DFT results

- La6P3SeS2 (C2/m, monoclinic): r2SCAN+rVV10 (remark: metallic, and in good metals electrons carry most of the heat) bulk over shear modulus 1.75, longitudinal sound speed 5.07 km/s, transverse sound speed 2.89 km/s, mean sound speed 3.21 km/s, Debye temperature 319 K, minimum lattice thermal conductivity 0.67 W/(m K)
- WUKO6 (Imma, orthorhombic): r2SCAN+U electrons per atom (filled shells, K 3p) 6.0, band centre from the valence band top (filled shells, K 3p) -13.52 eV, electrons per atom (filled shells, U 6d) 1.6, band centre from the valence band top (filled shells, U 6d) -3.94 eV, electrons per atom (filled shells, U 5f) 2.5, band centre from the valence band top (filled shells, U 5f) -1.52 eV
- Cr3P4O16 (Cccm, orthorhombic): r2SCAN+U+rVV10 calculated band gap 0.00 eV
- Na7In3Se8 (P-1): r2SCAN+rVV10 distance to the next valence band 0.04 eV
- AuCs3Te2 (R-3c, rhombohedral): r2SCAN+rVV10 hole mass (in the ab plane) 2.5 m_e, hole mass (along c) 3.0 m_e
- SnLa2O2 (I4/mmm, tetragonal): DFT (r2SCAN) states at the Fermi level per eV per atom of its element (La 5d) 0.16, states at the Fermi level per eV per atom of its element (La 4f) 0.040, states at the Fermi level per eV per atom of its element (Sn 5s) 0.029, states at the Fermi level per eV per atom of its element (Sn 5p) 0.95, states at the Fermi level per eV per atom of its element (O 2p) 0.045
- SnCuLaSe2S (Cmcm, orthorhombic): DFT (r2SCAN) mean Bader basin volume (La) 21.1 Å³, mean Bader basin volume (Cu) 14.3 Å³, mean Bader basin volume (Sn) 24.3 Å³, mean Bader basin volume (Se) 30.8 Å³, mean Bader basin volume (S) 26.6 Å³
- Rh2CeSi2 (I4/mmm, tetragonal): DFT (r2SCAN) reflectance (450 nm) 45 %, reflectance (550 nm) 52 %, reflectance (633 nm) 56 %, reflectance (650 nm) 57 %
- InZn3Pd4 (R-3m, rhombohedral): DFT (r2SCAN) (remark: elastically unstable) density 10.3 g/cm³
- Au2RhBa4 (C2/m, monoclinic): DFT (r2SCAN) nearest neighbours (Ba–Rh) 3.05 Å, nearest neighbours (Ba–Au) 3.24 Å
- RuAg2TlCl6 (R-3, rhombohedral): r2SCAN+rVV10 shifted to the HSE06 gap refractive index at 589 nm (across c) 2.02, refractive index at 589 nm (along c) 2.09
- LiK2PO4 (C2/m, monoclinic): DFT (r2SCAN) elastic constant (C44) 20.9 GPa, elastic constant (C55) 37.8 GPa, elastic constant (C66) 39.5 GPa, elastic constant (C15) 2.0 GPa, elastic constant (C25) -2.3 GPa, elastic constant (C35) 5.1 GPa
- InGaSn2 (P4/mmm): DFT (r2SCAN) states at Fermi level with spin-orbit coupling 0.40 per eV per atom
- AlKGeO4 (P63, hexagonal): DFT (r2SCAN) field gradient Vzz (K) -1.60 ×10²¹ V/m², field gradient's asymmetry (K) 0.00, quadrupole coupling size (K) 2.33 MHz, highest NQR line (K) 1.17 MHz, field gradient Vzz (Al) 0.36 ×10²¹ V/m², field gradient's asymmetry (Al) 0.00
- MgCl2·2H2O (C2/m): r2SCAN+rVV10 mean electron mass 0.42 electron masses
- FeTaP (Pnma, orthorhombic): DFT (r2SCAN) states at the Fermi level 0.23 per eV per atom